Calculated properties

We ran HSE06//r2SCAN+rVV10 on the removal of one surface atom as SiF4(g) on F-exchanged Si(100)-(2×1):Cl (one Cl per dimer atom) with 3.4 Cl per nm² converted to F (surface area of 1.18 nm² per cell) (remark: not checked against measurements; an upper bound) and found that its energy of removal at the most favourable site found, using surface ligands where any are needed is 4.80 eV.
We ran r2SCAN+rVV10 on the removal of one surface atom as AlH(g) on H/Al(110) with 8.9 H atoms nm⁻² adsorbed on the originally clean surface (surface area of 0.90 nm² per cell) (remark: not checked against measurements; a rebuilt layer, which a real surface needn't reach; an upper bound) and found that its energy of removal at the most favourable site found, using surface ligands where any are needed is 3.20 eV.